Simulation summary

CdSnTe4Zn2 (space group I-4, No. 82), under uniaxial strain of +1.5% in the [001] direction / PBEsol+D3(BJ) / calculated minimum vertical band gap 1.349 eV
CN2Zn (space group R-3m, No. 166) / GW (G0W0 from r2SCAN) / calculated minimum vertical band gap 5.004 eV